At the DFT (r2SCAN) level, hexagonal YRh₂Al₃ [P6/mmm, hexagonal] shows an unscreened Drude ħω_p of 4.83 eV, a lowest principal unscreened plasma frequency of 3.83 eV, a lowest plasmon energy ħω_pl of 16.50 eV, a −ε_1/ε_2 at 633 nm of 0.42, a percentage of solar radiation absorbed by an opaque slab of 40 % and a luminous transmittance T_lum for a 10 nm thin film of 43 %. According to r2SCAN+rVV10, rhombohedral BaZr₄Te₈ [R3̄m, rhombohedral] has an unscreened Drude ħω_p of 2.59 eV, a lowest principal unscreened plasma frequency of 0.63 eV, a lowest plasmon energy ħω_pl of 15.27 eV, a percentage of solar radiation absorbed by an opaque slab of 67 %, a luminous transmittance T_lum for a 10 nm thin film of 71 % and a spectral width of the indefinite-permittivity range of 0.39 eV. At the DFT (r2SCAN) level, orthorhombic La₂Mg₄RuAg [Amm2, orthorhombic] shows an unscreened Drude ħω_p of 3.07 eV, a lowest principal unscreened plasma frequency of 2.16 eV, a lowest plasmon energy ħω_pl of 10.61 eV, a −ε_1/ε_2 at 633 nm of 0.29, a percentage of solar radiation absorbed by an opaque slab of 40 % and a luminous transmittance T_lum for a 10 nm thin film of 28 %. According to DFT (r2SCAN), Mg3NbPt4 [P4/mmm] has an unscreened Drude ħω_p of 5.74 eV, a lowest principal unscreened plasma frequency of 5.50 eV, a lowest plasmon energy ħω_pl of 16.67 eV, a −ε_1/ε_2 at 633 nm of 0.48, a percentage of solar radiation absorbed by an opaque slab of 33 % and a luminous transmittance T_lum for a 10 nm thin film of 25 %. At the DFT (r2SCAN) level, tetragonal Co₂NiGe [P4/mmm, tetragonal] shows an unscreened Drude ħω_p of 2.77 eV, a lowest principal unscreened plasma frequency of 2.61 eV, a lowest plasmon energy ħω_pl of 18.33 eV, a −ε_1/ε_2 at 633 nm of 0.07, a percentage of solar radiation absorbed by an opaque slab of 39 % and a luminous transmittance T_lum for a 10 nm thin film of 15 %. According to DFT (r2SCAN), tetragonal Co₆AlGe [P4/mmm, tetragonal] has an unscreened Drude ħω_p of 5.96 eV, a lowest principal unscreened plasma frequency of 5.74 eV, a lowest plasmon energy ħω_pl of 18.25 eV, a −ε_1/ε_2 at 633 nm of 0.41, a percentage of solar radiation absorbed by an opaque slab of 38 % and a luminous transmittance T_lum for a 10 nm thin film of 27 %. According to DFT (r2SCAN), tetragonal YCuGa₃ [I4̄m2, tetragonal] has an unscreened Drude ħω_p of 4.52 eV, a lowest principal unscreened plasma frequency of 3.60 eV, a lowest plasmon energy ħω_pl of 14.46 eV, a percentage of solar radiation absorbed by an opaque slab of 43 %, a luminous transmittance T_lum for a 10 nm thin film of 22 % and a spectral width of the indefinite-permittivity range of 0.00 eV. According to DFT (r2SCAN), LaCuSi3 [I4mm] has an unscreened Drude ħω_p of 5.63 eV, a lowest principal unscreened plasma frequency of 3.51 eV, a lowest plasmon energy ħω_pl of 15.21 eV, a −ε_1/ε_2 at 633 nm of 0.05, a percentage of solar radiation absorbed by an opaque slab of 36 % and a luminous transmittance T_lum for a 10 nm thin film of 16 %. According to DFT (r2SCAN), Nb2RuAu [I4/mmm] has an unscreened Drude ħω_p of 6.19 eV, a lowest principal unscreened plasma frequency of 5.70 eV, a lowest plasmon energy ħω_pl of 13.14 eV, a −ε_1/ε_2 at 633 nm of 0.15, a percentage of solar radiation absorbed by an opaque slab of 36 % and a luminous transmittance T_lum for a 10 nm thin film of 13 %. According to r2SCAN+rVV10, monoclinic C₆H₈FeN₁₀O₂S₂ [C2/c, monoclinic] has an unscreened Drude ħω_p of 0.45 eV, a lowest principal unscreened plasma frequency of 0.03 eV, a lowest plasmon energy ħω_pl of 0.64 eV, an optical transparency window width ΔE above the plasmon of 0.12 eV, a percentage of solar radiation absorbed by an opaque slab of 89 % and a luminous transmittance T_lum for a 10 nm thin film of 88 %. According to DFT (r2SCAN), orthorhombic Ag₅Al₃ [Fmm2, orthorhombic] has an unscreened Drude ħω_p of 7.09 eV, a lowest principal unscreened plasma frequency of 6.61 eV, a lowest plasmon energy ħω_pl of 9.34 eV, a −ε_1/ε_2 at 633 nm of 1.1, a percentage of solar radiation absorbed by an opaque slab of 22 % and a luminous transmittance T_lum for a 10 nm thin film of 23 %. According to DFT (r2SCAN), orthorhombic CaPtAl₂ [Cmcm, orthorhombic] has an unscreened Drude ħω_p of 4.74 eV, a lowest principal unscreened plasma frequency of 3.71 eV, a lowest plasmon energy ħω_pl of 14.61 eV, a −ε_1/ε_2 at 633 nm of 0.40, a percentage of solar radiation absorbed by an opaque slab of 41 % and a luminous transmittance T_lum for a 10 nm thin film of 38 %. According to DFT (r2SCAN), tetragonal ZrAu [P4/mmm, tetragonal] has an unscreened Drude ħω_p of 6.38 eV, a lowest principal unscreened plasma frequency of 5.96 eV, a lowest plasmon energy ħω_pl of 12.83 eV, a −ε_1/ε_2 at 633 nm of 0.64, a percentage of solar radiation absorbed by an opaque slab of 35 % and a luminous transmittance T_lum for a 10 nm thin film of 41 %. According to DFT (r2SCAN), orthorhombic Pt₅ZnAl₂ [Cmmm, orthorhombic] has an unscreened Drude ħω_p of 3.12 eV, a lowest principal unscreened plasma frequency of 2.82 eV, a lowest plasmon energy ħω_pl of 18.32 eV, a percentage of solar radiation absorbed by an opaque slab of 42 %, a luminous transmittance T_lum for a 10 nm thin film of 17 % and a spectral width of the indefinite-permittivity range of 0.00 eV. According to DFT (r2SCAN), trigonal Y₂IrPd₃In₂ [P3m1, trigonal] has an unscreened Drude ħω_p of 4.31 eV, a lowest principal unscreened plasma frequency of 3.54 eV, a lowest plasmon energy ħω_pl of 12.06 eV, a −ε_1/ε_2 at 633 nm of 0.39, a percentage of solar radiation absorbed by an opaque slab of 38 % and a luminous transmittance T_lum for a 10 nm thin film of 33 %. According to DFT (r2SCAN), tetragonal HfZr₂InC [P4/mmm, tetragonal] has an unscreened Drude ħω_p of 3.32 eV, a lowest principal unscreened plasma frequency of 3.18 eV, a lowest plasmon energy ħω_pl of 16.53 eV, a percentage of solar radiation absorbed by an opaque slab of 51 %, a luminous transmittance T_lum for a 10 nm thin film of 22 % and a spectral width of the indefinite-permittivity range of 0.00 eV. According to DFT (r2SCAN), B2 TiBe has an unscreened Drude ħω_p of 2.43 eV, a lowest plasmon energy ħω_pl of 5.56 eV, a percentage of solar radiation absorbed by an opaque slab of 44 %, a luminous transmittance T_lum for a 10 nm thin film of 15 % and a mean interband ε″ (800–2500 nm) of 31. According to DFT (r2SCAN), monoclinic Mg₈NiRh₂ [C2/m, monoclinic] has an unscreened Drude ħω_p of 4.61 eV, a lowest principal unscreened plasma frequency of 4.21 eV, a lowest plasmon energy ħω_pl of 12.82 eV, a −ε_1/ε_2 at 633 nm of 0.20, a percentage of solar radiation absorbed by an opaque slab of 37 % and a luminous transmittance T_lum for a 10 nm thin film of 26 %. According to DFT (r2SCAN), tetragonal La₂MgFeC [P4/mmm, tetragonal] has an unscreened Drude ħω_p of 2.22 eV, a lowest principal unscreened plasma frequency of 1.87 eV, a lowest plasmon energy ħω_pl of 12.51 eV, a −ε_1/ε_2 at 633 nm of 0.10, a percentage of solar radiation absorbed by an opaque slab of 44 % and a luminous transmittance T_lum for a 10 nm thin film of 27 %. At the DFT (r2SCAN) level, monoclinic Cu₃Ag [P2₁/m, monoclinic] shows an unscreened Drude ħω_p of 8.07 eV, a −ε_1/ε_2 at 633 nm of 1.5, a percentage of solar radiation absorbed by an opaque slab of 19 %, a luminous transmittance T_lum for a 10 nm thin film of 40 %, a spectral width of the indefinite-permittivity range of 0.00 eV and a mean interband ε″ (800–2500 nm) of 14. According to DFT (r2SCAN), Sr4Pt3Ga [Pmm2] has an unscreened Drude ħω_p of 3.10 eV, a lowest principal unscreened plasma frequency of 1.78 eV, a lowest plasmon energy ħω_pl of 7.17 eV, a percentage of solar radiation absorbed by an opaque slab of 51 %, a luminous transmittance T_lum for a 10 nm thin film of 35 % and a spectral width of the indefinite-permittivity range of 0.02 eV. At the DFT (r2SCAN) level, rhombohedral Pd₄Ga₃ [R3̄, rhombohedral] shows an unscreened Drude ħω_p of 4.02 eV, a lowest principal unscreened plasma frequency of 3.61 eV, a −ε_1/ε_2 at 633 nm of 0.47, a percentage of solar radiation absorbed by an opaque slab of 37 %, a luminous transmittance T_lum for a 10 nm thin film of 30 % and a spectral width of the indefinite-permittivity range of 0.00 eV. According to DFT (r2SCAN), monoclinic Mg₄Ag₂Ga₅ [P2/m, monoclinic] has an unscreened Drude ħω_p of 6.82 eV, a lowest principal unscreened plasma frequency of 5.84 eV, a lowest plasmon energy ħω_pl of 12.00 eV, a −ε_1/ε_2 at 633 nm of 1.2, a percentage of solar radiation absorbed by an opaque slab of 17 % and a luminous transmittance T_lum for a 10 nm thin film of 15 %. According to DFT (r2SCAN), tetragonal Sc₂Cu₂In [P4₂/mnm, tetragonal] has an unscreened Drude ħω_p of 3.18 eV, a lowest principal unscreened plasma frequency of 2.58 eV, a lowest plasmon energy ħω_pl of 13.16 eV, a −ε_1/ε_2 at 633 nm of 0.13, a percentage of solar radiation absorbed by an opaque slab of 42 % and a luminous transmittance T_lum for a 10 nm thin film of 26 %. According to DFT (r2SCAN), cubic Hf₆Pd₇Al₁₆ [Fm3̄m, cubic] has an unscreened Drude ħω_p of 2.90 eV, a percentage of solar radiation absorbed by an opaque slab of 46 %, a luminous transmittance T_lum for a 10 nm thin film of 18 % and a mean interband ε″ (800–2500 nm) of 26. At the DFT (r2SCAN) level, monoclinic Y₅MgS₆ [C2/m, monoclinic] shows an unscreened Drude ħω_p of 3.71 eV, a lowest principal unscreened plasma frequency of 3.12 eV, a lowest plasmon energy ħω_pl of 2.81 eV, an optical transparency window width ΔE above the plasmon of 0.00 eV, a −ε_1/ε_2 at 633 nm of 2.0 and a percentage of solar radiation absorbed by an opaque slab of 31 %. At the DFT (r2SCAN) level, orthorhombic CaZn₃ [Cmcm, orthorhombic] shows an unscreened Drude ħω_p of 5.43 eV, a lowest principal unscreened plasma frequency of 4.53 eV, a lowest plasmon energy ħω_pl of 11.22 eV, a −ε_1/ε_2 at 633 nm of 0.34, a percentage of solar radiation absorbed by an opaque slab of 33 % and a luminous transmittance T_lum for a 10 nm thin film of 23 %. According to DFT (r2SCAN), orthorhombic La₃Ni₂Si₂ [Immm, orthorhombic] has an unscreened Drude ħω_p of 2.37 eV, a lowest principal unscreened plasma frequency of 1.71 eV, a lowest plasmon energy ħω_pl of 13.02 eV, a −ε_1/ε_2 at 633 nm of 0.02, a percentage of solar radiation absorbed by an opaque slab of 45 % and a luminous transmittance T_lum for a 10 nm thin film of 29 %. According to DFT (r2SCAN), rhombohedral La₂Mg₁₆Al [R3m, rhombohedral] has an unscreened Drude ħω_p of 2.83 eV, a lowest principal unscreened plasma frequency of 2.76 eV, a lowest plasmon energy ħω_pl of 10.87 eV, a −ε_1/ε_2 at 633 nm of 0.96, a percentage of solar radiation absorbed by an opaque slab of 27 % and a luminous transmittance T_lum for a 10 nm thin film of 20 %. At the DFT (r2SCAN) level, orthorhombic SrAuGa₂Ge [Imm2, orthorhombic] shows an unscreened Drude ħω_p of 4.91 eV, a lowest principal unscreened plasma frequency of 4.16 eV, a lowest plasmon energy ħω_pl of 12.60 eV, a −ε_1/ε_2 at 633 nm of 0.54, a percentage of solar radiation absorbed by an opaque slab of 35 % and a luminous transmittance T_lum for a 10 nm thin film of 35 %. According to DFT (r2SCAN), Y3AuGa12 [P4/mmm] has an unscreened Drude ħω_p of 4.93 eV, a lowest principal unscreened plasma frequency of 3.45 eV, a lowest plasmon energy ħω_pl of 14.02 eV, a −ε_1/ε_2 at 633 nm of 0.42, a percentage of solar radiation absorbed by an opaque slab of 28 % and a luminous transmittance T_lum for a 10 nm thin film of 11 %. At the DFT (r2SCAN) level, hexagonal Nb₃GaC₂ [P6₃/mmc, hexagonal] shows an unscreened Drude ħω_p of 2.53 eV, a lowest principal unscreened plasma frequency of 1.99 eV, a −ε_1/ε_2 at 633 nm of 0.03, a percentage of solar radiation absorbed by an opaque slab of 42 %, a luminous transmittance T_lum for a 10 nm thin film of 15 % and a mean interband ε″ (800–2500 nm) of 34.